Computed values

Ag2 Al2 O1 S3 (C2, #5) by HSE => volume per atom 20.5 A^3/atom
Ni3 Ta2 (P4/nmm, #129), (100) surface plane, 9.4 Å thick film by HSEsol => electronic density of states near the Fermi level (within about 0.2 eV) 0.541 states/eV per atom
Fe1 Mn2 V3 (P4/mmm, #123), substitutional chromium impurity at the manganese site, substitution level 1/8 by SevenNet-0 (machine-learned potential) => ΔE_sub 0.04 eV
cubic BaZrO3 (Pm-3m), Nb substituting for Zr, 1 in 8 by r²SCAN => calculated widest band gap in the vicinity of the Fermi level 3.254 eV, calculated highest occupied to lowest unoccupied eigenvalue gap 0.000 eV [measured: undoped BaZrO3 (cubic perovskite, Pm-3m): band gap 5.3 eV]
Cl4 Os1 (Cmmm, #65), substitutional bismuth impurity at the osmium site, substitution level 1/6 by r2SCAN+rVV10 => total spin magnetic moment of the cell 3 μB, maximum spin magnetic moment on a single atom 1.329 μB
Au6 La5 Sr1 (Cmmm, #65), (010) surface plane, 7.9 Å thick film by MACE-MPA-0 (machine-learned potential) => γ_surf 0.69 J m-2
Ag1 Cu1 La2 (Pmn21, #31), (100) surface plane, 7.0 Å thick film by HISS+SOC => calculated bandgap 0.00 eV
Hg1 Mn1 Te2 (R-3m, #166) by HSE => maximum spin magnetic moment on a single atom 4.019 μB
Ba1 Cu1 Si1 (P-6m2, #187), (11-20) surface plane, 8.2 Å thick film by AM05 (remark: doubtful: it includes the strain energy of another functional's geometry) => γ_surf 0.89 J m-2
Ag2 Cd1 Se4 Sn1 (Fmm2, #42) by HSE => calculated bandgap 0.67 eV
ordered ZrIrSi0.75Ge0.25 (Pm, #6) by r²SCAN => crystal density 11.01 g/cm^3, average nearest-neighbour interatomic distance 2.570 angstrom, a-axis length 6.580 angstrom, unit cell dimension b 3.980 angstrom, length of lattice vector c 7.437 angstrom, lattice parameter β (conventional cell) 90.19 degrees
Mo6 Ta1 (R-3, #148), (11-20) surface plane, 11.8 Å thick film by r2SCAN+SOC => work function φ 4.24 eV
Al1 Fe3 (Fm-3m, #225), substitutional lead impurity at the aluminum site, dopant: Pb, 12.5% by GGA-PBEsol => electronic density of states near the Fermi level (within about 0.4 eV) 0.978 states/eV per atom, DOS spin polarization near EF -24.44 %, total spin magnetic moment of the cell 46.16 μB, maximum spin magnetic moment on a single atom 2.449 μB
Co1 K2 O7 V2 (P-421m, #113), neutral interstitial copper atom, supercell size: 24 atoms by r²SCAN => maximum host-atom displacement Δr_max 0.850 angstrom
Ag1 As1 O3 (R-3, #148), substitutional copper impurity at the silver site, substitution level 1/8 by r²SCAN => ΔE_sub 0.16 eV
Ta3AlC2 MAX phase, substitutional titanium impurity at the tantalum site (3-fold site), substitution level 1/24 by GGA-PBEsol => electronic density of states near the Fermi level (within about 0.4 eV) 0.237 states/eV per atom